compound  symmetry  case  method  volume per atom [Å3/atom]
rhombohedral ScInS<sub>2</sub>  R3m, No. 160  1 GPa  DFT-r2SCAN  22.3
TiWAlC  P-6m2  +1% uniaxial strain along [1-100]  DFT-r2SCAN  13.4